{"compound": "Ca₄OS₃", "space_group": "Pmn2₁", "system": "shear strain of +2.4% between the [100] and [010] directions", "method": "hybrid DFT (HSE06)", "theoretical bandgap [eV]": 3.90}
{"compound": "TiAuZn", "space_group": "P4mm", "method": "HISS", "density of states N(E) averaged over approximately E_F ± 0.2 eV [states/eV per atom]": 0.356, "spin polarization near the Fermi level [%]": 13.86, "largest single-site spin moment (m_max) [Bohr magnetons]": 1.003}
{"compound": "SrCa2As2", "space_group": "P-3m1", "system": "+2.4% biaxial strain in the (0001) plane, other dimensions held", "method": "hybrid DFT (HSE06)", "theoretical minimum vertical band gap [eV]": 2.102}
{"compound": "CsBaN₃O₆", "space_group": "R3", "method": "DFT-PBEsol", "lowest zone-center optical phonon frequency (negative if imaginary) [1/cm]": 37.07, "relative permittivity ε_r (electronic contribution, averaged over directions)": 2.499, "long-wavelength index of refraction (isotropic average)": 1.581, "Δn (n_e − n_o)": 0.023}
{"compound": "ordered Sn₀.₂₅Ge₀.₅Si₀.₂₅Se₂", "space_group": "P4̄", "method": "DFT (r2SCAN)", "Debye temperature derived from elastic moduli [K]": 181.0}
{"compound": "Al₃NAs₂", "space_group": "I4̄m2", "system": "-0.75% axial strain in the [110] direction", "method": "PET-OMat-S (machine-learned potential)", "mean atomic volume [Å³/atom]": 18.1}
{"compound": "BiSb₃SeTe₅", "space_group": "Cm", "method": "SevenNet-0+D3(BJ) (machine-learned potential)", "formation energy [eV per atom]": -0.21}
{"compound": "AgCuAl₂S₄", "space_group": "I4̄", "method": "DFT-PBEsol", "CBM effective mass [m_0]": 0.20}
{"compound": "Ga₅AlN₆", "space_group": "Cmmm", "method": "DD-RSH-CAM", "theoretical bandgap [eV]": 2.58}
{"compound": "LaCu2Ga3", "space_group": "P6/mmm", "method": "hybrid DFT (HSE06)", "B_0 [GPa]": 89}
{"compound": "YPd6Ga", "space_group": "P4/mmm", "method": "HSE12s", "density of states N(E) averaged over approximately E_F ± 0.2 eV [states/eV per atom]": 0.385}
{"compound": "AgGa₄AlSe₈", "space_group": "P4̄2m", "method": "hybrid DFT (HSE06)", "theoretical bandgap [eV]": 1.47}